Simulation summary

| Crystal | Case | Method | Remark | Isotropic hyperfine parameter a(⁶⁹Ga) [MHz] | b(⁶⁹Ga) (axial hf term, A∥ = a + 2b) [MHz] |
|---|---|---|---|---|---|
| wurtzite gallium nitride | calcium–magnesium complex (Ca_Ga–Mg_Ga), charge 0, spin 1, about C1 symmetry, nucleus: Ga with 4 N at 1.92 to 1.96 Å, 4.02 Å from the atom with the most spin | r2SCAN on HSE06 geometries | the isotropic part lacks core polarization; in a test radical the isotropic part was over 25% off the all-electron value | -43.7 | 1.16 |